Q: What does DD-PBE0 on HSE06 geometries give for the complex formed by the O interstitial and Sc substituting for Si in 4H-SiC (4H polytype, charge +1, spin 1, on the quasi-cubic site of Si, about C1 symmetry, nucleus: C with 3 Si at 1.82 to 1.85 Å and 1 Sc at 2.08 Å, 3.58 Å from the atom with the most spin) (remark: the ground state is unsure)?
A: The A_iso(¹³C) is 4.06 MHz, the dipolar part of the ¹³C hyperfine interaction, (A∥ − A_iso)/2 is 6.47 MHz and the site spin magnetisation (Voronoi-cell integration) is 0.125 electrons.